Simulation summary

a Se vacancy near the interface of amorphous Al2O3 on monolayer WSe2, 1.6 Å into the monolayer WSe2 from interface 1 by HISS (remark: one site in one model; includes a wider rearrangement of the stack; the same calculation in HSE06 missed its lab check) => defect level (0/-1) above the valence band edge of monolayer WSe$_2$ 1.16 eV